DFT results

palladium(111)/baryte-structured barium sulfate (100) stack by r2SCAN+rVV10 with HSE06 band edges -> n-type SBH 4.10 eV
a-AlLaO3/silicon by r2SCAN with hybrid band edges (remark: a learned potential made the glass; this method failed its lab check) -> ΔE_c (barrier for electrons) 2.124 eV, ΔE_v (barrier for holes) 2.901 eV; vs experimental value: the interface of Si with LaAlO3: valence band offset 3.2 eV (Si's edge is the higher, film, XPS); the interface of Si with LaAlO3 (amorphous): conduction band offset 1.8 eV (LaAlO3's edge is the higher, derived from valence band offset with 6.2 eV gap)
Pa-3 MgSe2(100) on R-3m RbNdSe2(10-14) by r2SCAN+rVV10 with HSE06 band edges (remark: 4f levels left out) -> barrier height for holes going from MgSe2 to RbNdSe2 0.20 eV, barrier height for electrons going from RbNdSe2 to MgSe2 0.35 eV
Lu3W on amorphous HfO2 by r2SCAN with HSE06 band edges (remark: a learned potential made the glass; doubtful) -> p-type SBH 4.547 eV